DFT results

Task: estimate the DFT-r2SCAN result for Li2MgPt2O6 (C2/m, No. 12).
Answer: average Bader volume per Li atom 3.2 Å3, average Bader volume per Mg atom 4.6 Å3, average Bader volume per Pt atom 12.6 Å3 and average Bader volume per O atom 13.2 Å3

Task: estimate the r2SCAN+rVV10 result for C8H8INO4S (P-1, No. 2).
Answer: number of 2p electrons per carbon atom in filled states 2.7, mean energy of the filled carbon 2p states measured from the valence band edge -4.78 eV, number of 1s electrons per hydrogen atom in filled states 0.6, mean energy of the filled hydrogen 1s states measured from the valence band edge -5.88 eV, number of 2p electrons per oxygen atom in filled states 4.7 and mean energy of the filled oxygen 2p states measured from the valence band edge -3.81 eV

Q: What does r2SCAN+rVV10 give for K2TcI4Cl2 (C2/m)?
A: The E above hull is 15 meV atom⁻¹, the cohesive energy E_c is 3.04 eV atom⁻¹, the crystal density is 4.09 g cm⁻³ and the energy of formation including the spin-orbit interaction is -1.147 eV atom⁻¹.

Task: estimate the r2SCAN+rVV10 result for B5H9 (I4mm).
Answer: in-plane (ab) electron effective mass 0.82 m_e and electron effective mass along c 4.3 m_e

Q: What does r2SCAN+rVV10 give for Ra2Ca2Bi2O (I4/mmm)?
A: The bulk modulus K is 39 GPa.

Q: What does DFT-r2SCAN give for Y5AuSe4 (I4/m, No. 87)?
A: The average Bader volume per Y atom is 16.0 Å3, the average Bader volume per Au atom is 37.6 Å3 and the average Bader volume per Se atom is 32.0 Å3.

Task: estimate the DFT-r2SCAN result for GaAm2SbO7 (Imma, No. 74).
Answer: net magnetic moment μ 1.09 Bohr magnetons per atom

Q: What does r2SCAN+U give for Na5MoO5 (C2/m, No. 12)?
A: The formation energy is -1.81 eV atom⁻¹.

Task: estimate the DFT-r2SCAN result for PaPSe (I4/mmm).
Answer: Drude plasma energy ħΩ_p 2.12 eV, rms electron group velocity at E_F 2.33 ×10⁵ m/s, product of electrical resistivity ρ and carrier mean free path λ 28.5 ×10⁻¹⁶ Ω m², minimum plasma frequency 0.70 eV, largest intraband plasma frequency 2.55 eV and ρ_0λ along the best axis 20.1 ×10⁻¹⁶ Ω m²

Q: What does DFT-r2SCAN give for BaRh3P2 (C2/m, No. 12)?
A: The lightness in the CIE L*a*b* color space is 77, the color coordinate a* is -1, the CIE 1976 b* coordinate is 5 and the CIELAB chroma is 6.

Q: What does r2SCAN+rVV10 give for orthorhombic C2Cl6?
A: The closest C–C contact distance is 1.58 Å and the shortest C–Cl bond length is 1.77 Å.

Q: What does DFT-r2SCAN give for MnCoP2 (P21/m, No. 11)?
A: The ⟨q_Bader⟩(Mn) is 0.67 e, the ⟨q_Bader⟩(Co) is 0.23 e and the ⟨q_Bader⟩(P) is -0.45 e.